Ni4AgSe8 (F-43m) (+0.8% uniaxial strain along [111]) was studied in LDA, where its calculated electronic band gap equals 0.00 eV.

rubidium silver iodide (RbAg3I6) (Cmmm) (at 1.5 GPa) was studied in LDA, where its density of states within about 0.2 eV of the Fermi energy equals 0.542 states/eV per atom.

Within LDA, Ru2PtGa3 (P4/mmm) is found to have an average volume per atom of 13.5 Å3/atom.

Within PBEsol, CaScMn2Ge2 (P-3m1) (spins up-up-down) is found to have a density of states within about 0.4 eV of the Fermi energy of 0.839 states/eV per atom, a spin polarization P close to the Fermi level of -19.04 %, a largest on-site spin moment of 3.071 μ_B and a ΔE vs. the calculation with initially parallel spins of 27.17 meV per Mn atom.